{"formula": "excess helium atom in a-Ti42Si8N50", "case": "in one cell, at the highest saddle of the easiest endless path, with nearby atoms Ti 1.80, N 1.97, Ti 2.07, Ti 2.11 Å away", "xc": "r2SCAN", "remark": "a learned potential made the glass", "imaginary frequency of He with host atoms frozen, lowest of three modes [1/cm]": 123, "He vibrational frequency (host atoms fixed, middle of three modes) [1/cm]": 686, "highest of the three He vibrational frequencies with host atoms fixed [1/cm]": 982}